hydroxylated α-cristobalite SiO2(101) (single silanols, 4.9 OH/nm²), band of the rock of CH3 bonded to N (mixed with the antisymmetric N-C stretch of CH3 bonded to N; the 3rd highest in wavenumber of 3 such; 6 modes per cell) at the reacting site after the step O-H* + HfCp(NMe2)3 → O-Hf(NMe2)3* + CpH, 1.6 nm² supercell | r2SCAN+rVV10 (remark: such values missed their lab check in r2SCAN+rVV10; the product may have lower forms) | harmonic wavenumber (intensity-weighted mean): 1068 cm-1 | harmonic wavenumber with D in place of H: 825 cm-1
ferroelectric orthorhombic HfO2, H_i–v_O pair, charge -3, at a 3-fold site of O, C1 symmetry, local vibrational mode: the highest of 3 | RPBE at r2SCAN's lattice (remark: the structure may be metastable in r2SCAN) | harmonic wavenumber: 1858 cm-1
molybdenite (MoS2) (No. 194), N_S–F_S pair, 2H polytype, at the measured lattice, charge 0, C3v symmetry, local vibrational mode: the 2nd highest of 3, 2-fold degenerate | r2SCAN meta-GGA | harmonic wavenumber: 608 cm-1 | harmonic wavenumber (from the fewer displacements used to compare functionals): 610 cm-1 | harmonic wavenumber (¹⁵N in place of ¹⁴N at the defect's N): 589 cm-1
uncovered (110) face of molybdenum, band of the symmetric Mo-N stretch of NH bonded to two Mo and N (mixed with the skeletal bend at NH bonded to two Mo and N; one mode per cell) at the reacting site after the step N2H4 → NHNH2* + H* (N2H4 dissociates at a bond to H), 1.1 nm² supercell | rev-vdW-DF2 (remark: such values missed their lab check in r2SCAN+rVV10; the product may have lower forms) | harmonic wavenumber: 495 cm-1